Computed values

substitutional hydrogen on an oxygen site, H_O, in amorphous indium hafnium zinc oxide (In:Hf:Zn = 3:1:2), Fermi level at the conduction band minimum, against ½O2 and ½H2 by HSE06 (remark: a learned potential made the glass; not checked against measurements; some of its traps are shallow in r2SCAN, and may ionise in a larger cell; at some sites another trap is over 1 eV lower) => standard deviation over sites of the formation energy (charge -1) 0.80 eV
H interstitial in amorphous Ga-Sn-O (Ga:Sn = 1:1), Fermi level at the conduction band minimum, against ½H2 by r2SCAN (remark: a learned potential made the glass; not checked against measurements) => standard deviation over sites of the formation energy (charge +1) 0.17 eV, standard deviation over sites of the formation energy (charge -1, counting only the hydride at -1) 0.36 eV
interstitial F in amorphous Ga-Zn oxide (Ga:Zn = 5:1), Fermi level at the conduction band minimum, against ½F2 by HSE06 (relaxed in HSE06) (remark: a learned potential made the glass; not checked against measurements) => standard deviation over sites of the formation energy (charge -1) 0.18 eV
interstitial H in amorphous In-Al oxide (In:Al = 2:1), Fermi level at the conduction band minimum, against ½H2 by HISS (remark: a learned potential made the glass; not checked against measurements; some of its traps are shallow in r2SCAN, and may ionise in a larger cell) => standard deviation over sites of the formation energy (charge -1) 0.45 eV
interstitial Cl in amorphous In-Zn oxide (In:Zn = 1:5), Fermi level at the conduction band minimum, against ½Cl2 by DD-PBE0 (remark: a learned potential made the glass; not checked against measurements) => standard deviation over sites of the formation energy (charge -1) 0.38 eV
interstitial Cl in amorphous In-Ga oxide (In:Ga = 1:2), Fermi level at the conduction band minimum, against ½Cl2 by DD-PBE0 (remark: a learned potential made the glass; not checked against measurements) => standard deviation over sites of the formation energy (charge -1) 0.13 eV
oxygen vacancy (V_O) in amorphous indium silicon oxide with In:Si = 14:1, Fermi level at the conduction band minimum, against ½O2 by HISS (remark: a learned potential made the glass; not checked against measurements; some of its traps are shallow in r2SCAN, and may ionise in a larger cell) => standard deviation over sites of the formation energy (charge 0) 0.67 eV
Cl interstitial in low-density amorphous InGaZnO<sub>4</sub> (4.75 g/cm³), Fermi level at the conduction band minimum, against ½Cl2 by DD-PBE0 (remark: a learned potential made the glass; not checked against measurements) => standard deviation over sites of the formation energy (charge -1) 0.28 eV
H interstitial in amorphous In-Ti-O (In:Ti = 5:1), Fermi level at the conduction band minimum, against ½H2 by HSE06 (remark: a learned potential made the glass; not checked against measurements; single trapped electrons weren't searched, and may be lower in hybrids) => standard deviation over sites of the formation energy (charge +1) 0.28 eV, standard deviation over sites of the formation energy (charge -1, counting only the hydride at -1) 0.28 eV
substitutional fluorine impurity (F_O) in an amorphous oxide of Ga and Zn in the atomic ratio 1:5, Fermi level at the conduction band minimum, against ½F2 and ½O2 by r2SCAN (remark: a learned potential made the glass; not checked against measurements) => standard deviation over sites of the formation energy (charge +1) 0.35 eV
hydrogen interstitial (H_i) in a-In-Ga-Mg-O with In:Ga:Mg = 1:1:1, Fermi level at the conduction band minimum, against ½H2 by HSE06 (relaxed in HSE06) (remark: a learned potential made the glass; not checked against measurements; some of its traps are shallow in r2SCAN, and may ionise in a larger cell) => standard deviation over sites of the formation energy (charge -1) 0.41 eV
Cl at an interstitial site in a-Ga<sub>2</sub>O<sub>3</sub>, Fermi level at the conduction band minimum, against ½Cl2 by HISS (remark: a learned potential made the glass; not checked against measurements) => standard deviation over sites of the formation energy (charge -1) 0.39 eV
substitutional chlorine impurity (Cl_O) in an amorphous oxide of In and Ga in the atomic ratio 1:5, Fermi level at the conduction band minimum, against ½Cl2 and ½O2 by r2SCAN (remark: a learned potential made the glass; not checked against measurements; some of its traps are shallow in r2SCAN, and may ionise in a larger cell) => standard deviation over sites of the formation energy (charge -1) 0.59 eV
F on O's site in amorphous Ga-Zn oxide (Ga:Zn = 1:1), Fermi level at the conduction band minimum, against ½F2 and ½O2 by r2SCAN (remark: a learned potential made the glass; not checked against measurements) => standard deviation over sites of the formation energy (charge +1) 0.30 eV
oxygen interstitial (O_i) in a-In-Ga-Zn-O with In:Ga:Zn = 4:1:1, Fermi level at the conduction band minimum, against ½O2 by HSE06 (remark: a learned potential made the glass; not checked against measurements, and a related check on crystals missed) => standard deviation over sites of the formation energy (charge 0) 0.24 eV, standard deviation over sites of the formation energy (charge -2) 0.32 eV
oxygen vacancy (V_O) in amorphous indium zinc oxide with In:Zn = 5:1, Fermi level at the conduction band minimum, against ½O2 by HSE06 (remark: a learned potential made the glass; not checked against measurements) => standard deviation over sites of the formation energy (charge +2) 0.60 eV
O vacancy in amorphous In-Ga-Sn-Zn oxide (In:Ga:Sn:Zn = 2:1:1:2), Fermi level at the conduction band minimum, against ½O2 by r2SCAN (remark: a learned potential made the glass; not checked against measurements) => standard deviation over sites of the formation energy (charge +2) 0.73 eV
V_O filled by one H in amorphous In-W-O, In:W = 5:1, Fermi level at the conduction band minimum, against ½O2 and ½H2 by HSE06 (relaxed in HSE06) (remark: a learned potential made the glass; not checked against measurements; single trapped electrons weren't searched, and may be lower in hybrids; some of its traps are shallow in r2SCAN, and may ionise in a larger cell) => standard deviation over sites of the formation energy (charge -1) 0.46 eV